First-principles data

BLi3S3 in Pnma was studied in HSE06 hybrid DFT, where its net magnetic moment μ equals 0.00 μB per atom.
Within r2SCAN meta-GGA, CuNa3O2 in P42/mnm is found to have a net magnetic moment μ of 0.00 μB per atom.
Within r2SCAN+rVV10, Cl8MgNa6 in Fm-3m is found to have a net magnetic moment μ of 0.00 μB per atom.
MnPb31Se32 in Pm-3m was studied in r2SCAN+rVV10, where its net magnetic moment μ equals 0.00 μB per atom.
Within HSE06 hybrid DFT, La2O5Sr2 in Cc is found to have a net magnetic moment μ of 0.00 μB per atom.
ilmenite-type O3SnZn in R-3 was studied in r2SCAN meta-GGA, where its net magnetic moment μ equals 0.00 μB per atom.
Within GGA-PBEsol, ZrB12 in Fm-3m is found to have a net magnetic moment μ of 0.00 μB per atom.
B6Hf2Ni21 in Fm-3m was studied in GGA-PBEsol, where its net magnetic moment μ equals 0.00 μB per atom.
Within r2SCAN+rVV10, Mg2Pt5Si3 in P4/mbm is found to have a net magnetic moment μ of 0.00 μB per atom.
Within GGA-PBEsol, SmGa2 in P6/mmm (remark: 4f moments left out) is found to have a net magnetic moment μ of 0.00 μB per atom.
Within r2SCAN meta-GGA, CuPZr4 in P4/mcc is found to have a net magnetic moment μ of 0.00 μB per atom.
Hf15O48VZn16 in P1 was studied in r2SCAN meta-GGA (remark: the magnetic order is undecided), where its net magnetic moment μ equals 0.01 μB per atom.
In2Rb3Sb3 in Cmcm was studied in r2SCAN+rVV10, where its net magnetic moment μ equals 0.00 μB per atom.
Ca3In2O6 in I4/mmm was studied in HSE06 hybrid DFT, where its net magnetic moment μ equals 0.00 μB per atom.
CrFe5O24P6 in R3 was studied in r2SCAN+U, where its net magnetic moment μ equals 0.06 μB per atom.
FeRh3Sb8 in P2/m was studied in r2SCAN meta-GGA, where its net magnetic moment μ equals 0.00 μB per atom.
Within r2SCAN+rVV10, ordered Hg0.75Zn0.25S in I-42m is found to have a net magnetic moment μ of 0.00 μB per atom.
Within r2SCAN+rVV10, FeNb2Se10Ta in Pm (remark: the magnetic order is undecided) is found to have a net magnetic moment μ of 0.17 μB per atom.
Within r2SCAN meta-GGA, Sr2Ir3O8 in R-3m is found to have a net magnetic moment μ of 0.07 μB per atom.
Within r2SCAN+rVV10, NiGa15Si8Te8 in C2 is found to have a net magnetic moment μ of 0.00 μB per atom.
Within revTPSS, GaLa2Ni in P21/m is found to have a net magnetic moment μ of 0.00 μB per atom.
Within r2SCAN+rVV10, Cu7Si in Fm-3m is found to have a net magnetic moment μ of 0.00 μB per atom.
La3Ni in Pnma was studied in r2SCAN+rVV10, where its net magnetic moment μ equals 0.00 μB per atom.
B6Co12Pr in R-3m was studied in r2SCAN meta-GGA (remark: 4f moments left out), where its net magnetic moment μ equals 0.51 μB per atom. In experiments on B6Co12Pr (R-3m), the saturation moment per atom is 0.442 μB (4 K, at 2 T).